DFT results

SrPd2InSn [P4/nmm] by HSE06 -> DOS near EF (about ±0.2 eV) 0.469 states/eV per atom
Ni2AuIn2 [P4/mbm], (100) slab, 6.9 Å thin film by PBEsol -> DOS near EF (about ±0.2 eV) 0.659 states/eV per atom
Hf2CN [I41/amd], (101) slab, 8.1 Å thin film by rMS-RPBEl -> DOS near EF (about ±0.2 eV) 0.178 states/eV per atom
AuAgIn4 [P4/mmm], (101) surface, 7.6 Å film by PBEsol -> DOS near EF (about ±0.2 eV) 0.477 states/eV per atom
Pt3Cu4 [I4/mmm], (100) slab, 6.8 Å thin film by BEEF-vdW -> DOS near EF (about ±0.2 eV) 0.615 states/eV per atom
Hf2Zr3Se4Te6 [Cm], sheet, 2 layers by vdW-DF3-opt2 -> DOS near EF (about ±0.2 eV) 0.203 states/eV per atom
BaPtPdIn2 [P4/nmm], (100) slab, 4.7 Å thin film by MS0 (remark: doubtful) -> DOS near EF (about ±0.2 eV) 0.452 states/eV per atom
Rh3Cu [R-3m] by r²SCAN+SOC -> DOS near EF (about ±0.2 eV) 1.103 states/eV per atom, average vF 4.348 10⁵ m/s
Rh8Ni [I4/mmm], (001) slab, 7.5 Å thin film by r²SCAN+SOC -> DOS near EF (about ±0.2 eV) 1.818 states/eV per atom
TaRh3 [R-3m], (0001) slab, 17.7 Å thin film by r²SCAN+SOC -> DOS near EF (about ±0.2 eV) 0.768 states/eV per atom
Pd8CuIn2 [C2/m], (100) slab, 13.3 Å thin film by r²SCAN+SOC -> DOS near EF (about ±0.2 eV) 0.542 states/eV per atom
Cu3Ge (tricopper germanide) [I4/mmm] by HISS -> DOS near EF (about ±0.2 eV) 0.177 states/eV per atom, average vF 11.53 10⁵ m/s